Simulation summary

DFT (PBEsol) predicts that Mo3Fe3AlGe (Pm) has a net magnetization of 0.8 μB/atom. LDA (VWN) predicts that a sheet of MnBr2 (+0.5% biaxial strain in its plane) has a net magnetization of 1.7 μB/atom. DFT (PBE) gives Co2RhNiP2 (P-62m) (at 5 GPa) a net magnetization of 0.1 μB/atom. DFT (PBE) gives Fe5Sn2As (Pbam) a net magnetization of 1.3 μB/atom. PBE+U predicts that Mg3MnV8O16 (Cm) has a net magnetization of 0.2 μB/atom. DFT (PBE) gives Ni2MnIn (Pm-3m) a net magnetization of 1.0 μB/atom. As measured, Ni2MnIn (L2_1, Fm-3m) has a saturation moment per atom of 1.11 μB. r2SCAN meta-GGA predicts that GdRuNiSi2 (I-4m2) (+2.25% uniaxial strain along [001], other dimensions held) has a net magnetization of 1.5 μB/atom. AM05 gives Ni a net magnetization of 0.7 μB/atom. Measurements on it find a saturation moment per atom of 0.605 μB (0 K, absolute saturation). PBE+U gives Gd2Ni14Sn3 (R3m) a net magnetization of 0.7 μB/atom. DFT (PBEsol) predicts that BaTi2HfO6 (R32) has a net magnetization of 0.1 μB/atom. DFT (PBEsol) predicts that NaLiFe2F6 (Amm2) (-1% uniaxial strain along [100]) has a net magnetization of 0.8 μB/atom. DFT (PBE) gives Nb2MnSi6 (C222) a net magnetization of 0.1 μB/atom.